1. PtCu3Al (space group Imm2): DFT (PBEsol) lowest optical phonon at the zone centre (negative if imaginary) 91.83 cm⁻¹
2. B3AlSb4 (space group Amm2): r2SCAN meta-GGA lowest optical phonon at the zone centre (negative if imaginary) 47.96 cm⁻¹
3. CClN (space group I4mm): r2SCAN+D3(BJ) lowest optical phonon at the zone centre (negative if imaginary) 123.6 cm⁻¹
4. MgCdMn2Te4 (space group R3m): DFT (PBEsol) (remark: not the ground state) lowest optical phonon at the zone centre (negative if imaginary) 23.57 cm⁻¹
5. NbPt8 (space group I4/mmm): PET-OMat-S (machine-learned potential) lowest optical phonon at the zone centre (negative if imaginary) 89.93 cm⁻¹
6. Mn3Zn11 (space group Immm): DFT (PBEsol) lowest optical phonon at the zone centre (negative if imaginary) 30.57 cm⁻¹
7. UWN4 (space group P4/mmm), +1.5% biaxial (001) strain at constant perpendicular cell length: DFT (PBEsol) lowest optical phonon at the zone centre (negative if imaginary) -508.1 cm⁻¹
8. CoPt3 (space group I4/mmm): EAM (force field) lowest optical phonon at the zone centre (negative if imaginary) 105.1 cm⁻¹
9. LuAu2 (space group P6/mmm), +2.4% uniaxial strain along [0001]: DFT (PBEsol) lowest optical phonon at the zone centre (negative if imaginary) 46.09 cm⁻¹
10. CrPt (space group Pmma): DFT (PBEsol) (remark: not the ground state; doubtful) lowest optical phonon at the zone centre (negative if imaginary) 94.71 cm⁻¹
11. Y4HfPt5 (space group P4/mmm): MACE-MPA-0 (machine-learned potential) lowest optical phonon at the zone centre (negative if imaginary) 26.38 cm⁻¹
12. Pb2Sn2STe3 (space group Pmmm): PET-OMAD-S (machine-learned potential) lowest optical phonon at the zone centre (negative if imaginary) -81.90 cm⁻¹
13. Ti2ZrCo3 (space group P4/mmm): DFT (PBEsol) lowest optical phonon at the zone centre (negative if imaginary) 89.90 cm⁻¹
14. Ru8Ge (space group I4/mmm): SevenNet-l3i5 (machine-learned potential) lowest optical phonon at the zone centre (negative if imaginary) 79.03 cm⁻¹
15. KHgBr3 (space group Pm-3m): vdW-DF3-opt2 lowest optical phonon at the zone centre (negative if imaginary) -31.98 cm⁻¹
16. C6H2Cl2O4 (space group P21/c), P = 6 GPa: PET-OMat-S+D3(BJ) (machine-learned potential) lowest optical phonon at the zone centre (negative if imaginary) 88.84 cm⁻¹
17. Rb2TaBr6 (space group Fm-3m): WC lowest optical phonon at the zone centre (negative if imaginary) 22.21 cm⁻¹
18. GaAlPAs (space group Pmm2): DFT (PBEsol) lowest optical phonon at the zone centre (negative if imaginary) 93.14 cm⁻¹, mean electronic relative permittivity 10.44, long-wavelength refractive index (mean over directions) 3.231
19. Y5N (space group R-3m): DFT (PBEsol) lowest optical phonon at the zone centre (negative if imaginary) 33.63 cm⁻¹
20. MgSnPAs (space group I212121): PET-OMat-S (machine-learned potential) lowest optical phonon at the zone centre (negative if imaginary) 74.65 cm⁻¹
21. KZrTe2 (space group R3m): PET-OMat-S (machine-learned potential) lowest optical phonon at the zone centre (negative if imaginary) 87.98 cm⁻¹
22. Zr2AlB (space group R-3m): MACE-MPA-0 (machine-learned potential) lowest optical phonon at the zone centre (negative if imaginary) 134.5 cm⁻¹
23. Cs2BiSbO4 (space group C2): MACE-MPA-0+D3(BJ) (machine-learned potential) (remark: doubtful: it relaxed to a cell whose proportions differ from the given one's by over 8%) lowest optical phonon at the zone centre (negative if imaginary) 53.44 cm⁻¹
24. LaRuZn4 (space group F-43m): rVV10 lowest optical phonon at the zone centre (negative if imaginary) 74.73 cm⁻¹